r²SCAN+rVV10 gives an N atom (in C9H17N2Zr; bonded to 2 C and Zr, and to Zr of the surface) of the adsorbed product of the step O-H* + ZrCp(NMe2)3 → O-Zr(C5H5)(NMe2)2* + HNMe2 on hydroxylated monoclinic ZrO2(001), with 7.5 bridging OH per nm² (coverage 0.93 per nm²) (remark: the product may have lower forms) a shortest N–C bond of 1.46 angstrom, a maximum bond distance r$_{max}$(N–C) of 1.47 angstrom, a d(N–Zr) of 2.26 angstrom, an interatomic distance of the N-Zr bond (adsorbate to substrate) of 2.49 angstrom and a height z (z = 0 at the top heavy atom of the adsorbate-free surface) of 1.4 angstrom.
r²SCAN+rVV10 predicts that an N atom (in a molecule with no bond to the surface; bonded to 2 C and Si; accepting an H bond from O) of intact adsorbed trimethyl(pyrrolidino)silane on hydroxylated α-Al2O3(0001), with 15.3 bridging OH per nm² (coverage 0.73 per nm²) has a shortest N–C bond of 1.48 angstrom, a maximum bond distance r$_{max}$(N–C) of 1.49 angstrom, a d(N–Si) of 1.75 angstrom, a r(H···A) as hydrogen-bond acceptor from O–H of 2.07 angstrom and a height z (z = 0 at the top heavy atom of the adsorbate-free surface) of 2.9 angstrom.
r²SCAN+rVV10 gives an N atom (bonded to 2 C and Si, and to Mg of the surface; one of 2 alike) of intact adsorbed SiH2(NEt2)2 on bare (100) face of MgO (coverage 0.57 per nm²) a shortest N–C bond of 1.47 angstrom, a maximum bond distance r$_{max}$(N–C) of 1.48 angstrom, a d(N–Si) of 1.81 angstrom, an interatomic distance of the N-Mg bond (adsorbate to substrate) of 2.43 angstrom and a height z (z = 0 at the top heavy atom of the adsorbate-free surface) of 2.5 angstrom.